DFT results

dangling-bond center Ga2In≡As• with added H near the interface of Al2O3-capped In0.5Ga0.5As(110), 0.6 Å into the In0.5Ga0.5As from interface 1, the upper (110) face of In0.5Ga0.5As against Al2O3 by r2SCAN (remark: one site in one model; one charge is only metastable; a lower structure may be missing; the same calculation in HSE06 missed its lab check) -> (+1/0) charge transition level above the VBM of In0.5Ga0.5As -0.36 eV